Computed values

Q: What does SCAN give for B6GaTi2 in R-3m?
A: The DOS within ~0.2 eV of EF is 0.186 states/eV per atom.

Task: estimate the WC result for MgTi2Zn in P4mm (lattice parameters set to MgSc2Zn values).
Answer: DOS within ~0.2 eV of EF 0.874 states/eV per atom and average electron speed at the Fermi level 2.600 10⁵ m/s

Q: What does HISS give for Ag3GeIn2 in P6/mmm?
A: The DOS within ~0.2 eV of EF is 0.348 states/eV per atom.

Q: What does r²SCAN+D3(BJ) give for NbSnS2Se2 in P-6m2 (at 0.5 GPa)?
A: The DOS within ~0.2 eV of EF is 0.599 states/eV per atom.

Task: estimate the N12 result for 2Ha-Se2Ta (+1.12% shear deformation between [1-100] and [0001]).
Answer: DOS within ~0.2 eV of EF 0.807 states/eV per atom

Q: What does LDA give for AgAlHg2O4 in I-42m?
A: The DOS within ~0.2 eV of EF is 0.273 states/eV per atom.

Task: estimate the HISS result for Au3Nb in P4/mmm.
Answer: DOS within ~0.2 eV of EF 0.436 states/eV per atom, average electron speed at the Fermi level 7.804 10⁵ m/s, shear modulus (VRH average) 48.72 GPa, VRH Young's modulus 133.4 GPa, C11 235.3 GPa and C12 123.5 GPa

Q: What does MS2 give for Ga2ZnZr in P4/mmm?
A: The DOS within ~0.2 eV of EF is 0.250 states/eV per atom and the average electron speed at the Fermi level is 8.741 10⁵ m/s.

Q: What does HSE12s give for Hf2PbN in P63/mmc?
A: The DOS within ~0.2 eV of EF is 0.338 states/eV per atom.

Task: estimate the AM05 result for CoNiSe2 in R-3m.
Answer: DOS within ~0.2 eV of EF 0.896 states/eV per atom, average electron speed at the Fermi level 1.962 10⁵ m/s, degree of spin polarisation around EF -57.01 % and max. atomic spin moment ms 0.469 Bohr magnetons

Task: estimate the r²SCAN-L result for PdSbSr in P-6m2 (ε = +3% along [1-100], all other strain components zero).
Answer: DOS within ~0.2 eV of EF 0.549 states/eV per atom, average electron speed at the Fermi level 5.561 10⁵ m/s and uniaxial stress σ (positive in tension) 3.420 GPa

Task: estimate the PBEsol result for AlBaGeZn2 in I4mm.
Answer: DOS within ~0.2 eV of EF 0.325 states/eV per atom, shear modulus (VRH average) 38.04 GPa, VRH Young's modulus 93.69 GPa, C11 99.88 GPa, C12 26.14 GPa and C13 44.62 GPa

Q: What does MS-B86bl give for CuGaSn in F-43m?
A: The DOS within ~0.2 eV of EF is 0.352 states/eV per atom and the average electron speed at the Fermi level is 11.67 10⁵ m/s.

Q: What does SCAN give for MgHf3C4 in Pm-3m?
A: The DOS within ~0.2 eV of EF is 0.580 states/eV per atom.

Q: What does HSEsol+SOC give for CaGeLa2O in P4/mmm (lattice parameters set to CaLa2SnO values)?
A: The DOS within ~0.2 eV of EF is 0.706 states/eV per atom.

Q: What does r²SCAN give for GaHf4Si in I422?
A: The DOS within ~0.2 eV of EF is 0.650 states/eV per atom, the polarization-averaged intraband plasma energy is 3.873 eV, the bare in-plane plasma frequency ωp,ab is 3.133 eV, the Drude plasma energy ħω_p along the c axis is 5.036 eV, the direction-averaged resistivity scaling figure of merit (ρ0λ) is 14.79 10⁻¹⁶ Ω m² and the ρλ perpendicular to the c-axis is 21.92 10⁻¹⁶ Ω m².

Q: What does OFR2 give for Mo5V3 in P4/mmm?
A: The DOS within ~0.2 eV of EF is 0.576 states/eV per atom.

Q: What does r²SCAN give for AuCuZn2 in P4/mmm?
A: The DOS within ~0.2 eV of EF is 0.233 states/eV per atom, the average electron speed at the Fermi level is 12.76 10⁵ m/s, the polarization-averaged intraband plasma energy is 8.963 eV, the bare in-plane plasma frequency ωp,ab is 9.056 eV, the Drude plasma energy ħω_p along the c axis is 8.773 eV and the direction-averaged resistivity scaling figure of merit (ρ0λ) is 8.440 10⁻¹⁶ Ω m².

Q: What does LDA (VWN) give for AgSn2 in C2/m?
A: The DOS within ~0.2 eV of EF is 0.402 states/eV per atom.

Task: estimate the r²SCAN result for AlLu in Pm-3m.
Answer: DOS within ~0.2 eV of EF 0.368 states/eV per atom and average electron speed at the Fermi level 6.921 10⁵ m/s

Q: What does PBEsol give for CuGa3Sc2 in P3m1 (lattice parameters set to Sc2AuGa3 values)?
A: The DOS within ~0.2 eV of EF is 0.271 states/eV per atom, the polarization-averaged intraband plasma energy is 2.520 eV, the bare in-plane plasma frequency ωp,ab is 2.847 eV, the Drude plasma energy ħω_p along the c axis is 1.687 eV, the direction-averaged resistivity scaling figure of merit (ρ0λ) is 35.96 10⁻¹⁶ Ω m² and the ρλ perpendicular to the c-axis is 28.76 10⁻¹⁶ Ω m².

Task: estimate the rVV10 result for CdI4Nb in C2/m.
Answer: DOS within ~0.2 eV of EF 0.749 states/eV per atom, shear modulus (VRH average) 11.08 GPa, VRH Young's modulus 28.22 GPa and νH 0.273

Q: What does LDA give for Mo4Ta in R-3m?
A: The DOS within ~0.2 eV of EF is 0.500 states/eV per atom.

Q: What does PBEsol give for N4ScTi3 in Pm-3m?
A: The DOS within ~0.2 eV of EF is 0.393 states/eV per atom.

Q: What does LDA give for Ga3La2Y in P4/mmm?
A: The DOS within ~0.2 eV of EF is 0.479 states/eV per atom.

Task: estimate the r²SCAN+SOC result for CrGaMn2 in Fm-3m ((001) in-plane biaxial strain of -1.2%) (remark: doubtful: the run may have ended in a false, metastable or unconverged electronic or spin state).
Answer: DOS within ~0.2 eV of EF 0.818 states/eV per atom, max. atomic spin moment ms 3.827 Bohr magnetons and max. abs. orbital moment on a single atom 0.020 Bohr magnetons

Task: estimate the HSE06 result for CHf2Pb in P63/mmc ((0001) in-plane biaxial strain of -1.5%).
Answer: DOS within ~0.2 eV of EF 0.342 states/eV per atom, strain-induced change in total energy 8.270 meV per atom and mean in-plane normal stress in the tension-positive convention -4.967 GPa

Task: estimate the AM05 result for NiTi in P21/m (+3.6% shear strain between [100] and [010]).
Answer: DOS within ~0.2 eV of EF 0.764 states/eV per atom, average electron speed at the Fermi level 1.919 10⁵ m/s, strain-induced change in total energy 4.958 meV per atom and shear stress 3.303 GPa

Task: estimate the LDA result for Au3Ti2 in C2/m.
Answer: DOS within ~0.2 eV of EF 1.275 states/eV per atom, degree of spin polarisation around EF 19.87 % and max. atomic spin moment ms 0.291 Bohr magnetons

Task: estimate the OFR2 result for Ga2MnNi3 in P-3m1.
Answer: DOS within ~0.2 eV of EF 0.574 states/eV per atom, degree of spin polarisation around EF -24.96 % and max. atomic spin moment ms 3.437 Bohr magnetons

Q: What does r²SCAN give for AlBNP in Pmm2?
A: The DOS within ~0.2 eV of EF is 0.150 states/eV per atom and the average electron speed at the Fermi level is 8.857 10⁵ m/s.

Task: estimate the HSE06 result for CN2NbZr2 in I4mm (lattice parameters set to HfZr2CN2 values).
Answer: DOS within ~0.2 eV of EF 0.275 states/eV per atom